DFT results

At the DFT (PBEsol) level, Ge₇Si [#156] (remark: without LO-TO splitting) shows a top zone-centre optical mode of 392 cm^-1.
At the GFN1-xTB (tight binding) level, SnGeSi₁₄ [#111] (uniaxial [100] strain of -1.5%) shows an energy relative to the unstrained structure of 1.303 meV atom⁻¹ and a σ (uniaxial, tension positive) of -1.203 GPa.
At the DFT (PBEsol) level, TaNbAl₆ [#12] shows a DOS within ~0.2 eV of E_F of 0.139 states/eV per atom.
According to PET-OMat-S (machine-learned potential), L12 AgAu3 [Pm-3m] has a volume per atom of 18 Å³/atom.
According to WC, NaBiTi2O6 [P4/mmm] has an average electron effective mass of 0.66 mₑ.
According to MACE-MPA-0 (machine-learned potential), CuZnAlP₂ [#47] has a formation energy per atom of 0.1 eV per atom.
At the PET-OMat-S+D3(BJ) (machine-learned potential) level, InGa₄AlN₆ [#146] (remark: without LO-TO splitting) shows a top zone-centre optical mode of 704 cm^-1.
According to DFT (PBEsol), CsRbZrF₆ [#156] has an average electron effective mass of 3.22 mₑ.
At the PBE+D3(BJ) level, InGaAlAs₃ [#44] shows a calculated bandgap of 0.3 eV.
At the PET-MAD-S 1.6+D3(BJ) (machine-learned potential) level, AsSbSeTe₂ [#160] shows a formation energy per atom of -0.1 eV per atom.
According to MACE-MPA-0 (machine-learned potential), KYSn2O6 [Fm-3m] has a θ_D^el of 545.5 K.
At the DFT (PBEsol) level, AgY3S3TeSe [P-6] shows a volume per atom of 36 Å³/atom.
At the optB88-vdW level, Sn₂S₃Se [#156] (1 GPa) shows a volume per atom of 24 Å³/atom.
At the SevenNet-l3i5 (machine-learned potential) level, rock-salt VC [Fm-3m] shows a polycrystalline P-wave velocity of 9.353 km s⁻¹, a speed of sound (shear waves, polycrystal) of 5.104 km s⁻¹ and a θ_D^el of 814.5 K.
At the DFT (PBE) level, ZrSn₃S₈ [#166] shows an average electron effective mass of 0.43 mₑ.
According to PET-OMat-S (machine-learned potential), RuRhTi2 [P4/mmm] has a bulk modulus of 190 GPa.